Relaxed structures from a DFT study of Si on Al's site next to a vacancy of As in AlAs (F-43m)

They can include metastable forms and reference structures, such as a clean host or a free molecule. Learned potentials proposed many of the starting structures, and made any amorphous part.

A periodic cell (Al127As127Si), relaxed in HSE06:
255
Lattice="-11.3653 11.3653 11.3653 11.3653 -11.3653 11.3653 11.3653 11.3653 -11.3653" pbc="T T T"
Al 11.344 8.504 -8.488
Al 8.521 11.363 -8.522
As 9.918 9.931 -7.09
As 7.103 12.791 -7.103
Al 8.505 8.516 -5.675
Al 14.17 8.503 -5.662
Al 11.344 11.329 -5.662
As 4.26 7.101 -4.26
As 9.946 7.105 -4.264
As 15.626 7.099 -4.258
As 7.096 9.952 -4.261
As 9.939 12.785 -4.258
As 12.772 9.931 -4.236
Al 5.709 2.868 -2.867
Al 17.053 2.841 -2.842
Al 2.846 5.674 -2.834
Al 8.53 5.689 -2.848
Al 14.209 5.677 -2.836
Al 5.676 8.534 -2.845
Al 11.356 8.516 -2.823
Al 8.518 11.368 -2.836
Al 5.682 14.212 -2.842
Al 2.839 17.07 -2.826
As 18.474 1.419 -1.42
As 7.108 1.46 -1.426
As 4.301 4.267 -1.427
As 9.97 4.278 -1.437
As 15.632 4.257 -1.417
As 1.428 7.09 -1.413
As 7.118 7.129 -1.437
As 12.793 7.102 -1.414
As 4.255 9.949 -1.419
As 9.943 9.952 -1.414
As 7.098 12.791 -1.417
As 4.26 15.633 -1.42
As 1.433 18.504 -1.394
As 1.546 1.427 -1.3
Al 11.362 0.004 0.004
Al 14.208 2.838 0.003
Al 8.548 2.868 -0.028
Al 0.075 5.607 0.012
Al 5.709 5.707 -0.027
Al 11.375 5.686 0.006
Al 2.844 8.521 0.004
Al 8.527 8.534 0.006
Al 5.679 11.367 0.003
Al 2.835 14.206 -0.009
Al 0.002 17.056 -0.003
Al 0.053 -0.004 0.051
Al 5.55 0.349 0.132
Al 3.185 2.711 0.128
As 6.98 -1.293 1.413
As -1.412 1.413 1.428
As 9.936 1.426 1.415
As 15.63 1.419 1.422
As 1.547 4.14 1.413
As 7.108 4.267 1.381
As 12.79 4.26 1.426
As -1.375 7.058 1.413
As 4.266 7.095 1.415
As 9.942 7.101 1.422
As 1.417 9.944 1.417
As 7.101 9.949 1.426
As 4.259 12.79 1.422
As 1.42 15.627 1.415
As 1.433 -1.407 1.542
Al 5.553 2.71 2.496
Si 2.952 0.111 2.731
Al 5.631 -2.787 2.844
Al 11.354 -2.836 2.839
Al 8.499 0.007 2.833
Al 14.204 0 2.841
Al 0.053 2.79 2.845
Al 11.362 2.837 2.837
Al 17.047 2.85 2.847
Al -2.82 5.667 2.843
Al 2.848 5.657 2.833
Al 8.515 5.674 2.836
Al 14.208 5.685 2.847
Al 0.005 8.513 2.839
Al 5.678 8.521 2.837
Al 11.364 8.523 2.846
Al -2.839 11.359 2.839
Al 2.84 11.364 2.841
Al 8.526 11.367 2.847
Al 0.002 14.203 2.835
Al 5.691 14.206 2.847
Al 2.839 17.046 2.843
As 6.982 1.427 4.135
As 4.269 4.139 4.134
As 7.076 -4.227 4.249
As 4.14 -1.408 4.249
As 1.433 1.299 4.249
As -1.386 4.235 4.249
As 12.777 -4.261 4.262
As 9.93 -1.412 4.253
As 15.625 -1.421 4.262
As 12.785 1.423 4.264
As 9.931 4.253 4.254
As 15.631 4.278 4.279
As -4.25 7.096 4.263
As 1.429 7.089 4.252
As 7.094 7.09 4.254
As 12.785 7.104 4.27
As -1.421 9.936 4.262
As 4.264 9.944 4.264
As 9.945 9.944 4.27
As 1.42 12.784 4.262
As 7.119 12.791 4.279
As -1.422 15.62 4.254
As 4.267 15.627 4.262
As 1.407 18.442 4.275
Al 5.631 -0.004 5.629
Al 2.837 2.79 5.629
Al 8.448 2.829 5.607
Al 5.67 5.607 5.607
Al 5.685 -5.675 5.68
Al 11.366 -5.687 5.691
Al 8.516 -2.836 5.677
Al 14.201 -2.842 5.683
Al 11.354 0.002 5.677
Al 17.044 0.006 5.68
Al -2.834 2.844 5.68
Al 14.204 2.85 5.687
Al -5.683 5.71 5.709
Al 0.005 5.675 5.677
Al 11.356 5.678 5.681
Al -2.846 8.525 5.691
Al 2.843 8.513 5.677
Al 8.519 8.515 5.681
Al -0.001 11.361 5.683
Al 5.691 11.363 5.687
Al -2.838 14.201 5.672
Al 2.847 14.203 5.68
Al -0.009 17.029 5.691
As 7.111 -7.099 7.105
As 12.793 -7.112 7.116
As 9.941 -4.26 7.101
As 7.076 -1.408 7.068
As 12.777 -1.421 7.102
As 4.254 1.413 7.094
As 9.899 1.428 7.057
As 15.624 1.425 7.104
As 1.433 4.235 7.068
As 7.088 4.247 7.082
As -4.258 4.27 7.105
As 12.784 4.275 7.11
As -7.096 7.15 7.149
As -1.42 7.1 7.101
As 4.269 7.058 7.057
As 9.946 7.105 7.106
As 1.419 9.936 7.102
As 7.115 9.943 7.11
As -4.271 9.952 7.116
As -7.099 12.791 7.111
As -1.423 12.785 7.105
As 4.266 12.783 7.104
As -4.247 15.643 7.077
As 1.428 15.62 7.104
Al 8.54 -5.69 8.531
Al 11.366 -2.85 8.528
Al 5.685 -2.839 8.516
Al 2.839 -0.002 8.526
Al 8.508 -0.002 8.502
Al 14.2 0.002 8.521
Al 0.002 2.844 8.516
Al 5.673 2.832 8.516
Al 11.338 2.842 8.497
Al -2.85 5.7 8.531
Al 2.839 5.667 8.502
Al 8.516 5.675 8.507
Al -0.01 8.525 8.528
Al 5.682 8.497 8.497
Al 11.37 8.529 8.531
Al -8.517 11.372 8.548
Al -2.85 11.37 8.532
Al 2.843 11.359 8.521
Al 8.545 11.363 8.539
Al 0.01 14.201 8.52
Al 11.44 -8.537 8.598
Al -5.696 8.6 8.599
As 7.111 -4.265 9.94
As 4.267 -1.421 9.944
As 9.937 -1.422 9.932
As 1.42 1.426 9.944
As 7.102 1.419 9.938
As 12.768 1.425 9.928
As -1.424 4.27 9.94
As 4.26 4.261 9.938
As 9.942 4.266 9.936
As 1.419 7.096 9.932
As 7.107 7.101 9.936
As 4.266 9.927 9.928
As 1.424 12.78 9.946
As 9.965 -7.118 9.959
As -4.278 7.125 9.959
As -1.434 9.952 9.953
As 9.979 9.957 9.971
As -7.096 10.073 10.067
Al 8.531 -8.533 11.374
Al 5.688 -5.682 11.365
Al 8.55 -2.868 11.365
Al 2.847 -2.839 11.368
Al 0.001 0.006 11.368
Al 5.691 -0.006 11.366
Al 11.36 -0.002 11.356
Al -2.842 2.847 11.365
Al 2.835 2.85 11.366
Al 8.524 2.841 11.359
Al -5.692 5.691 11.374
Al -0.027 5.71 11.364
Al 5.682 5.683 11.359
Al 2.839 8.519 11.356
Al 8.531 8.526 11.362
Al -8.528 8.578 11.416
Al -2.918 8.6 11.378
Al 5.681 11.359 11.356
As 7.109 -7.104 12.787
As 4.266 -4.263 12.788
As 1.419 -1.421 12.787
As 7.119 -1.438 12.781
As -1.422 1.425 12.788
As 4.259 1.419 12.782
As 9.943 1.418 12.781
As -4.263 4.268 12.787
As 1.403 4.279 12.781
As 7.098 4.258 12.78
As -7.111 7.112 12.793
As -1.467 7.15 12.778
As 4.259 7.102 12.781
As 9.94 7.099 12.786
As 1.42 9.942 12.783
As 7.103 9.944 12.78
Al 5.691 -2.846 14.208
Al 2.84 0 14.208
Al 5.679 2.838 14.204
Al -0.005 2.851 14.208
Al -2.858 5.705 14.208
Al 2.834 5.685 14.204
Al 8.518 5.677 14.203
Al 5.679 8.526 14.2
As 4.264 -1.423 15.627
As 1.417 1.423 15.627
As 7.101 1.414 15.623
As -1.428 4.275 15.628
As 4.255 4.26 15.623
As 7.096 7.102 15.619
Al 5.676 5.686 17.037
Al 2.843 -2.836 17.058
Al 0.005 0.002 17.058
Al 5.678 0.004 17.051
Al -2.815 2.842 17.074
Al 2.845 2.837 17.051
As 1.429 -1.412 18.482
As -1.375 1.428 18.513

A periodic cell (Al127As127Si), relaxed in HSE06:
255
Lattice="-11.3653 11.3653 11.3653 11.3653 -11.3653 11.3653 11.3653 11.3653 -11.3653" pbc="T T T"
Al 11.38 8.54 -8.496
Al 8.534 11.372 -8.522
As 12.781 7.092 -7.09
As 9.933 9.94 -7.09
As 7.109 12.789 -7.1
Al 8.514 8.52 -5.678
Al 14.176 8.511 -5.653
Al 11.351 11.335 -5.653
Al 5.682 11.369 -5.683
As 12.787 4.257 -4.259
As 9.945 7.104 -4.261
As 7.098 9.947 -4.259
As 4.261 12.789 -4.261
As 15.627 7.1 -4.25
As 12.773 9.933 -4.225
As 9.941 12.786 -4.25
Al 8.522 5.681 -2.855
Al 17.056 2.844 -2.844
Al 2.851 5.667 -2.847
Al 14.207 5.674 -2.834
Al 5.675 8.522 -2.848
Al 11.353 8.513 -2.819
Al 8.515 11.367 -2.834
Al 5.684 14.215 -2.844
Al 2.843 17.073 -2.829
As 4.281 4.245 -1.45
As 1.493 1.406 -1.386
As 18.478 1.423 -1.422
As 9.945 4.265 -1.43
As 15.631 4.255 -1.416
As 1.433 7.075 -1.416
As 7.106 7.105 -1.43
As 12.786 7.095 -1.41
As 4.256 9.942 -1.424
As 9.935 9.945 -1.41
As 1.421 12.786 -1.422
As 7.096 12.791 -1.416
As 4.263 15.637 -1.422
As 1.431 18.503 -1.399
Al 0.059 0.002 0.032
Al 17.052 0.005 -0.004
Al 5.317 0.449 0.002
Al 3.289 2.477 0.002
Al 8.53 2.816 -0.043
Al 14.206 2.833 -0.002
Al 0.125 5.554 0.019
Al 5.657 5.689 -0.043
Al 11.365 5.672 0.002
Al 2.841 8.515 -0.005
Al 8.513 8.524 0.002
Al 14.207 8.515 0.01
Al 0.003 11.359 -0.002
Al 5.674 11.365 -0.002
Al 11.356 11.366 0.01
Al 2.845 14.211 -0.004
Al 0.01 17.064 0.004
As 12.777 -1.417 1.42
As 18.475 -1.411 1.418
As 6.883 -1.2 1.351
As -1.396 1.415 1.426
As 9.934 1.422 1.417
As 15.629 1.421 1.423
As 1.64 4.042 1.351
As 7.098 4.258 1.373
As 12.784 4.252 1.422
As -1.345 7.026 1.404
As 4.263 7.093 1.417
As 9.935 7.094 1.418
As 15.633 7.093 1.424
As 1.423 9.936 1.42
As 7.092 9.943 1.422
As 12.78 9.939 1.423
As -1.414 12.782 1.42
As 4.262 12.788 1.423
As 9.934 12.792 1.424
As 1.43 15.634 1.418
As -1.403 18.487 1.427
As 1.482 -1.359 1.536
Al 5.641 -2.751 2.822
Al 11.34 -2.832 2.836
Al 17.048 -2.829 2.834
Al 8.479 -0.012 2.789
Al 14.203 0.002 2.84
Si 3.001 0.16 2.768
Al 0.09 2.8 2.822
Al 11.361 2.832 2.841
Al 17.052 2.844 2.846
Al 2.829 5.638 2.789
Al -2.806 5.658 2.839
Al 8.521 5.68 2.849
Al 14.207 5.674 2.84
Al 0.009 8.499 2.836
Al 5.673 8.52 2.841
Al 11.358 8.518 2.843
Al -2.834 11.354 2.838
Al 2.842 11.362 2.84
Al 8.515 11.367 2.84
Al 0.011 14.208 2.834
Al 5.684 14.211 2.846
Al -2.832 17.058 2.836
Al 2.847 17.059 2.843
Al 5.837 2.996 3.004
As 7.065 -4.21 4.24
As 9.911 -1.405 4.244
As -1.369 4.225 4.24
As 1.435 7.07 4.244
As -1.412 15.627 4.248
As 12.77 -4.254 4.255
As 4.155 -1.398 4.266
As 15.625 -1.416 4.261
As 1.443 1.314 4.266
As 7.087 1.379 4.281
As 12.782 1.421 4.268
As 4.22 4.246 4.281
As 9.935 4.252 4.264
As 15.631 4.266 4.27
As -4.242 7.086 4.254
As 7.093 7.094 4.264
As 12.781 7.093 4.256
As -1.413 9.929 4.255
As 4.262 9.942 4.268
As 9.933 9.941 4.256
As 1.424 12.784 4.261
As 7.107 12.79 4.27
As 4.264 15.633 4.265
Al 5.684 -5.665 5.677
Al 8.512 -2.839 5.676
Al 14.2 -2.84 5.677
Al 5.62 -0.026 5.697
Al 11.351 -0.004 5.674
Al -2.824 2.843 5.677
Al 2.815 2.779 5.697
Al 8.519 2.844 5.7
Al 14.205 2.848 5.688
Al -5.679 5.695 5.692
Al 0.001 5.672 5.676
Al 5.685 5.679 5.7
Al 11.362 5.681 5.686
Al -2.844 8.522 5.682
Al 2.836 8.51 5.674
Al 8.522 8.521 5.686
Al 14.207 8.517 5.671
Al 0 11.36 5.677
Al 5.688 11.364 5.688
Al 11.358 11.367 5.671
Al -2.831 14.203 5.658
Al 2.845 14.207 5.682
Al -0.004 17.038 5.687
As 7.11 -7.093 7.101
As 9.94 -4.261 7.099
As 15.624 -4.264 7.093
As 7.088 -1.423 7.1
As 12.775 -1.426 7.101
As 4.255 1.415 7.136
As 9.938 1.414 7.109
As 1.418 4.247 7.1
As -4.252 4.269 7.101
As 7.098 4.257 7.12
As 12.787 4.273 7.113
As -7.099 7.128 7.117
As -1.42 7.1 7.099
As 4.255 7.098 7.109
As 9.944 7.103 7.107
As -4.269 9.948 7.098
As 1.415 9.934 7.101
As 7.114 9.947 7.113
As 12.774 9.933 7.072
As -7.102 12.788 7.101
As -1.423 12.784 7.093
As 4.264 12.785 7.105
As -4.242 15.648 7.052
Al 8.546 -5.694 8.533
Al 5.687 -2.851 8.536
Al 11.369 -2.86 8.531
Al 8.515 -0.01 8.529
Al 14.201 -0.002 8.518
Al -0.011 2.846 8.536
Al 5.679 2.838 8.548
Al 11.365 2.846 8.527
Al -2.853 5.705 8.533
Al 2.83 5.675 8.529
Al 8.527 5.687 8.534
Al -0.02 8.529 8.531
Al 5.687 8.524 8.527
Al 11.37 8.53 8.525
Al -2.857 11.375 8.518
Al 2.839 11.36 8.518
Al 8.548 11.367 8.536
Al -5.647 14.243 8.477
Al -0.002 14.2 8.517
Al 11.415 -8.541 8.556
Al 2.831 -0.009 8.552
Al -5.7 8.575 8.556
As 9.949 -1.433 9.945
As 1.407 7.108 9.945
As 4.261 9.945 9.944
As -1.449 9.957 9.949
As -4.28 12.805 9.915
As 1.417 12.78 9.941
As 9.975 -7.123 9.953
As 7.117 -4.276 9.95
As 4.266 -1.429 9.959
As 1.412 1.426 9.959
As 7.108 1.416 9.957
As -1.435 4.277 9.95
As 4.257 4.267 9.957
As 9.951 4.269 9.952
As -4.282 7.134 9.953
As 7.109 7.11 9.952
As -7.118 10.017 9.979
As 9.979 9.955 9.967
Al 8.544 -8.536 11.371
Al 5.692 -5.693 11.37
Al 8.569 -2.889 11.373
Al 5.694 -0.014 11.377
Al 8.531 2.844 11.371
Al -2.852 2.851 11.37
Al 2.827 2.853 11.377
Al -5.695 5.703 11.371
Al -0.048 5.728 11.373
Al 5.684 5.691 11.371
Al 2.835 8.528 11.364
Al 8.539 8.535 11.369
Al -8.523 8.584 11.397
Al -2.971 8.65 11.384
Al -0.01 11.365 11.361
As 7.117 -7.113 12.788
As 7.131 -1.45 12.781
As 4.26 1.42 12.784
As -4.272 4.276 12.788
As 1.39 4.29 12.781
As 7.108 4.267 12.786
As -7.109 7.128 12.791
As 4.258 7.111 12.786
As -1.499 7.18 12.77
Al 5.696 -2.853 14.206
Al 2.838 -0.002 14.206
Al 5.684 2.843 14.203
Al -0.013 2.855 14.206
Al -2.867 5.719 14.204
Al 2.83 5.691 14.203
As 4.267 -1.427 15.617
As 1.414 1.426 15.617
As 7.105 1.413 15.615
As -1.438 4.283 15.62
As 4.254 4.264 15.615
As 7.103 7.112 15.613
Al 5.676 0.004 17.043
Al 2.845 2.836 17.043
Al -0.003 5.68 17.048
Al 5.678 5.693 17.023
Al -2.83 2.846 17.057
As -1.396 1.426 18.482
As 1.423 4.256 18.463
Al 2.82 -0.021 19.865

A periodic cell (Al127As127Si, charge -1, net moment 1 μB), relaxed in r2SCAN:
255
Lattice="-11.3575 11.3575 11.3575 11.3575 -11.3575 11.3575 11.3575 11.3575 -11.3575" pbc="T T T"
As 12.777 9.911 -9.874
Al 11.338 8.492 -8.492
Al 8.521 11.36 -8.523
As 9.928 9.933 -7.097
As 7.104 12.785 -7.099
Al 8.514 8.515 -5.676
Al 14.17 8.493 -5.66
As 9.941 7.098 -4.263
As 15.619 7.087 -4.255
As 7.1 9.945 -4.264
As 12.775 9.933 -4.251
As 4.261 12.781 -4.262
Al 8.544 11.363 -2.866
Al 5.724 2.836 -2.812
Al 2.846 5.681 -2.844
Al 8.524 5.674 -2.846
Al 14.198 5.669 -2.836
Al 5.682 8.521 -2.845
Al 11.354 8.515 -2.836
Al 5.688 14.204 -2.846
Al 2.845 17.054 -2.835
As 4.285 4.283 -1.451
As 1.439 1.43 -1.404
As 9.949 4.261 -1.428
As 15.62 4.253 -1.415
As 1.426 7.094 -1.419
As 7.111 7.111 -1.433
As 12.782 7.098 -1.419
As 4.26 9.939 -1.422
As 9.942 9.945 -1.422
As 7.115 12.777 -1.437
As 4.266 15.621 -1.423
As 1.423 18.464 -1.409
As 6.943 1.4 -1.265
Al 0.039 0.002 0.014
Al 11.331 0.008 0.01
Al 3.113 2.654 -0.013
Al 8.49 2.836 -0.047
Al 14.192 2.834 0
Al 0.073 5.611 0.005
Al 5.697 5.682 -0.019
Al 11.36 5.676 -0.002
Al 2.844 8.513 0.003
Al 8.523 8.521 -0.004
Al 5.688 11.359 -0.01
Al 2.845 14.197 -0.007
Al 0.003 17.034 -0.004
Al 5.057 0.652 0.622
As 6.896 -1.224 1.414
As -1.409 1.411 1.416
As 9.909 1.425 1.419
As 15.62 1.421 1.421
As 1.557 4.14 1.357
As 7.129 4.283 1.393
As 12.777 4.256 1.423
As -1.376 7.058 1.411
As 4.266 7.092 1.412
As 9.948 7.105 1.417
As 1.417 9.934 1.421
As 7.1 9.939 1.418
As 4.261 12.774 1.417
As 1.422 15.611 1.417
Si 3.065 -0.053 2.612
Al 5.69 2.653 2.563
Al 5.685 -2.803 2.83
Al 8.476 -0.016 2.837
Al 14.191 -0.001 2.832
Al 0.09 2.794 2.793
Al 11.342 2.83 2.829
Al 17.036 2.851 2.848
Al 2.865 5.624 2.813
Al -2.809 5.662 2.845
Al 8.522 5.681 2.832
Al 14.197 5.678 2.843
Al 0.006 8.502 2.845
Al 5.675 8.513 2.833
Al 11.365 8.52 2.84
Al -2.839 11.35 2.846
Al 2.835 11.356 2.843
Al 8.522 11.357 2.837
Al 0.002 14.191 2.837
Al 5.684 14.197 2.833
Al 2.846 17.037 2.832
As 1.563 1.293 4.115
As 4.321 4.14 4.121
As 7.082 1.43 4.238
As -1.36 4.219 4.23
As 1.441 7.068 4.237
As 7.087 -4.251 4.255
As 4.195 -1.446 4.258
As 9.934 -1.417 4.252
As 15.617 -1.416 4.252
As 12.776 1.423 4.255
As 9.936 4.258 4.257
As 15.625 4.281 4.28
As -4.24 7.094 4.268
As 7.097 7.094 4.252
As 12.783 7.1 4.264
As -1.424 9.926 4.269
As 4.257 9.934 4.261
As 9.94 9.937 4.259
As -4.262 12.769 4.264
As 1.407 12.768 4.271
As 7.101 12.776 4.259
As -1.422 15.605 4.255
As 4.261 15.611 4.255
As 1.411 18.431 4.266
Al 0.062 -0.02 5.616
Al 5.664 0.002 5.639
Al 2.885 2.794 5.588
Al 5.673 5.61 5.604
Al 8.52 -2.841 5.669
Al 14.196 -2.837 5.671
Al 11.353 -0.002 5.672
Al 17.038 0.005 5.673
Al -2.815 2.846 5.666
Al 8.502 2.834 5.664
Al 14.196 2.845 5.677
Al -5.678 5.717 5.716
Al 0.01 5.671 5.668
Al 11.357 5.675 5.675
Al -2.859 8.535 5.714
Al 2.833 8.502 5.672
Al 8.516 8.512 5.676
Al -5.689 11.366 5.704
Al -0.027 11.357 5.705
Al 5.681 11.353 5.68
Al -2.838 14.19 5.684
Al 2.84 14.191 5.675
Al -5.677 17.033 5.676
Al -0.005 17.018 5.683
As 1.448 4.219 7.038
As 7.102 -7.1 7.1
As 12.778 -7.099 7.1
As 9.938 -4.26 7.097
As 15.618 -4.252 7.087
As 7.084 -1.421 7.075
As 12.776 -1.421 7.096
As -1.374 1.411 7.052
As 4.261 1.411 7.086
As 9.934 1.42 7.09
As -4.243 4.27 7.098
As 7.093 4.255 7.089
As 12.783 4.267 7.102
As -1.418 7.096 7.096
As 4.267 7.057 7.054
As 9.939 7.097 7.097
As 1.408 9.926 7.102
As 7.105 9.934 7.102
As -4.28 9.961 7.145
As -7.099 12.783 7.126
As -1.461 12.765 7.139
As 4.259 12.771 7.1
As -4.252 15.619 7.086
As 1.423 15.605 7.1
As -7.082 7.162 7.161
Al 11.371 -8.523 8.533
Al 8.526 -5.682 8.522
Al 5.681 -2.84 8.513
Al 11.36 -2.846 8.519
Al 2.843 0.003 8.514
Al 8.51 -0.005 8.502
Al 14.198 0 8.514
Al 0.011 2.846 8.493
Al 5.675 2.835 8.508
Al 11.357 2.839 8.512
Al -2.857 5.716 8.534
Al 2.833 5.662 8.486
Al 8.514 5.676 8.509
Al -0.036 8.535 8.536
Al 5.675 8.494 8.493
Al 11.366 8.516 8.515
Al 2.832 11.35 8.517
Al 8.533 11.353 8.526
Al -0.006 14.19 8.516
Al 5.682 14.192 8.518
Al -8.516 11.342 8.56
Al -2.945 11.422 8.623
Al -5.731 8.651 8.651
As 9.946 -7.102 9.943
As 7.102 -4.261 9.937
As 4.262 -1.42 9.936
As 9.934 -1.423 9.931
As 1.42 1.427 9.931
As 7.097 1.416 9.932
As 12.777 1.418 9.935
As -1.42 4.27 9.921
As 4.253 4.259 9.929
As 9.936 4.257 9.933
As 1.41 7.094 9.918
As 7.098 7.096 9.933
As 4.261 9.923 9.923
As 1.414 12.769 9.94
As 7.103 12.773 9.939
As -4.283 7.145 9.961
As 9.961 9.936 9.952
As -1.467 9.961 9.958
As -7.094 10.134 10.14
Al -2.834 2.846 11.348
Al 2.831 8.512 11.346
Al 8.527 -8.523 11.361
Al 5.684 -5.681 11.36
Al 8.542 -2.864 11.36
Al 2.844 -2.84 11.358
Al 0.005 0.005 11.355
Al 5.685 -0.005 11.359
Al 11.356 -0.004 11.354
Al 8.518 2.835 11.354
Al 2.83 2.851 11.357
Al -5.686 5.697 11.364
Al -0.038 5.717 11.355
Al 5.675 5.676 11.352
Al 8.522 8.517 11.354
Al -8.509 8.555 11.35
Al -2.973 8.651 11.409
Al 5.677 11.352 11.351
As 7.107 -7.098 12.782
As 4.264 -4.26 12.781
As 1.426 -1.416 12.776
As 7.112 -1.435 12.775
As -1.418 1.424 12.774
As 4.257 1.421 12.773
As 9.936 1.414 12.777
As -4.257 4.263 12.769
As 1.398 4.281 12.768
As 7.093 4.253 12.773
As -7.104 7.112 12.782
As 4.255 7.097 12.771
As 9.933 7.087 12.774
As -1.483 7.161 12.76
As 1.414 9.936 12.768
As 7.1 9.938 12.773
Al 5.689 -2.845 14.204
Al 2.846 -0.001 14.202
Al 0.001 2.845 14.197
Al 5.678 2.834 14.201
Al -2.845 5.696 14.19
Al 2.835 5.678 14.196
Al 8.514 5.669 14.195
Al -0.014 8.52 14.19
Al 5.677 8.517 14.191
As 4.267 -1.421 15.622
As 1.423 1.423 15.617
As -1.424 4.267 15.61
As 4.255 4.256 15.615
As 1.414 7.1 15.61
As 7.097 7.098 15.61
Al 2.845 -2.837 17.049
Al 0.006 -0.002 17.039
Al -2.834 2.839 17.036
Al -5.676 5.676 17.032
Al 0.002 5.675 17.036
Al 2.849 2.83 17.051
As 1.426 -1.417 18.459
As -1.412 1.42 18.459
